Computed values

At the rev-vdW-DF2 level, the reaction Ru(MeCp)2* → Ru(cyclo[C(CH2)CHCHCHCH])(MeCp)* + H* on Ru(0001) precovered with 10.1 H per nm² (1.59 nm² surface supercell) (remark: this method missed its lab check on clean surfaces' barriers; the search may have missed a lower arrangement of the layer; any barrier to entering the layer is left out) shows an apparent activation energy relative to the gas-phase reactant of -0.55 eV.
According to RPBE//rev-vdW-DF2, the reaction MoF5* → MoF4* + F* on Mo(110) precovered with 3.6 C2H5 per nm² (1.12 nm² cell) has an apparent activation energy relative to the gas-phase reactant of -1.89 eV.
According to optB88-vdW//rev-vdW-DF2, the reaction AlH3(N(CH3)3)* → AlH2(N(CH3)3)* + H* on Rh(111) precovered with 2.5 Me-amd per nm² (1.57 nm² cell, Me-amd: N,N'-dimethylacetamidinate) (remark: the same calculation in rev-vdW-DF2 missed its lab check on clean surfaces' barriers) has an apparent activation energy relative to the gas-phase reactant of -3.02 eV.
At the RPBE//rev-vdW-DF2 level, the surface reaction CH3CH(CH3)OH_ads → CH3CH(CH3)O_ads + H_ads on Ir(111) with 2.9 × 10¹⁴ cm⁻² of preadsorbed CH2CHCH2 (1.03 nm² surface supercell) (remark: any barrier to entering the layer is left out) shows an apparent activation energy relative to the gas-phase reactant of 1.59 eV.